Simulation summary

compound; symmetry; method; result
BaCuSn₂; Cmcm; PBEsol + spin-orbit coupling; "superconducting gap 0.073 meV; London penetration depth 62 nm; coherence length 1200 nm; Sommerfeld coefficient with phonon enhancement 5.7 mJ/(K² mol of formula units); states of both spins at Fermi level 0.41 per eV per atom; plasma energy 3.8 eV"
RhIn3; P42/mnm; r2SCAN; "superconducting gap 0.028 meV; London penetration depth 91 nm; coherence length 2900 nm; Sommerfeld coefficient with phonon enhancement 2.5 mJ/(K² mol of formula units); states of both spins at Fermi level 0.19 per eV per atom; plasma energy 2.6 eV"
Ti₆C₂N; P4₂/mnm; r2SCAN; "superconducting gap 0.048 meV; London penetration depth 62 nm; coherence length 1100 nm; Sommerfeld coefficient with phonon enhancement 16 mJ/(K² mol of formula units); states of both spins at Fermi level 0.56 per eV per atom; plasma energy 3.7 eV"
CaGa₂Al₂; I4/mmm; r2SCAN; "superconducting gap 0.16 meV; gap spread 45 %; London penetration depth 52 nm; coherence length 640 nm; Sommerfeld coefficient with phonon enhancement 5.5 mJ/(K² mol of formula units); states of both spins at Fermi level 0.31 per eV per atom"
YHfPd₄Al₂; P-6m2; r2SCAN; "superconducting gap 0.034 meV; London penetration depth 49 nm; coherence length 2300 nm; Sommerfeld coefficient with phonon enhancement 15 mJ/(K² mol of formula units); states of both spins at Fermi level 0.56 per eV per atom; plasma energy 4.7 eV"
BaSn3; P63/mmc; PBEsol + spin-orbit coupling; "superconducting gap 0.18 meV; gap spread 38 %; London penetration depth 52 nm; coherence length 590 nm; Sommerfeld coefficient with phonon enhancement 5.9 mJ/(K² mol of formula units); states of both spins at Fermi level 0.39 per eV per atom"
Nb₃Te₂; I4/mmm; r2SCAN; "superconducting gap 0.17 meV; gap spread 84 %; London penetration depth 59 nm; coherence length 450 nm; Sommerfeld coefficient with phonon enhancement 8.5 mJ/(K² mol of formula units); states of both spins at Fermi level 0.48 per eV per atom"
TiTa₅Ir₂; P-4m2; r2SCAN; "superconducting gap 0.017 meV; London penetration depth 59 nm; coherence length 3800 nm; Sommerfeld coefficient with phonon enhancement 14 mJ/(K² mol of formula units); states of both spins at Fermi level 0.55 per eV per atom; plasma energy 3.9 eV"